Simulation summary

Compound & Space group & Method & Largest local magnetic moment (spin contribution) [μB] \\
\hline
orthorhombic CaMgV$_{4}$O$_{10}$ (calcium magnesium vanadium oxide) & Amm2 & r2SCAN+rVV10 & 0.784 \\